Compound	Symmetry	System	Method	Result	expt.
CoCuAl	F-43m	-	EAM (force field)	Voigt–Reuss–Hill shear modulus 4.50 GPa; Young's modulus (Voigt–Reuss–Hill average) 13.34 GPa; elastic stiffness constant C11 126.8 GPa; elastic stiffness constant C12 106.6 GPa; elastic stiffness constant C44 2.44 GPa; Poisson's ratio νH in the Hill approximation 0.480	-
NaO4I	I4_1/a	-2.4% strain applied along the [110] axis	DFT (LDA)	length of lattice vector c 11.43 Å; mass density 4.668 g/cm3; mean nearest-neighbour distance 1.877 Å; minimum distance from I to its nearest neighbors 1.779 Å; longest I bond length in the first coordination shell 1.785 Å; average transverse strain 0.725 %	unstrained NaO4I (H0_4, tetragonal, I41/a): density 4.174 g/cm³; unstrained NaO4I (scheelite, I41/a): a = 5.34, c = 11.956 Å (303 K, X-ray powder diffraction)
SrAl2TiO6	R32	-	DFT-PBEsol	theoretical Eg 2.0 eV	-
Ba2LaRuS6	R-3	pressurized to 1.5 GPa	DFT-PBE	volume per atom 26 Å3/atom	-